When CdZnO₄ (P2₁/c) is calculated with r2SCAN (remark: doubtful: it includes the strain energy of another functional's geometry), the energy of mixing from ZnO2 and CdO2 in the Pa-3 structure is 24.41 meV/atom.